We ran RPBE on interstitial-O-containing asymmetric Σ27 GB in bcc Mo, planes (1 -4 1)/(-11 -4 5), misorientation angle 35.4° (site ranked 18 of 87 by stability with a machine-learned interatomic potential (1 = most stable), 0.79 solute atoms/nm²) (remark: not checked against measurements; the solute changed the boundary's structure) and found that its solute segregation energy with respect to the most stable solute site in bulk Mo (negative for attraction) is -2.14 eV.